Simulation summary

Calculations on BaRh2Sb2 (space group #139) with r²SCAN yield an E_form of -0.77 eV atom⁻¹.